1. LuS2 (Immm): r2SCAN volume per atom 21 Å3/atom
2. Mn5TiO12 (C2/m): HSE06 volume per atom 9 Å3/atom
3. LuSc3O6 (Ia-3): PBE0 volume per atom 12 Å3/atom
4. MgZr2Te3 (R3m): r2SCAN volume per atom 25 Å3/atom
5. Ta3Nb3Sn2 (R32): r2SCAN volume per atom 19 Å3/atom
6. Ca5Sm2Rh (C2/m): r2SCAN volume per atom 38 Å3/atom
7. IrPdIn2 (P4/mmm): r2SCAN volume per atom 17 Å3/atom
8. LiZnInWO6 (R3), spin polarization neglected: r2SCAN+U volume per atom 11 Å3/atom
9. RuSiP3 (P-31c): r2SCAN volume per atom 15 Å3/atom
10. Ca3Pd3Al (Cmcm): r2SCAN volume per atom 22 Å3/atom
11. PdAsP (Cc): r2SCAN volume per atom 18 Å3/atom
12. Cu3Se4 (P-3m1): r2SCAN+rVV10 volume per atom 20 Å3/atom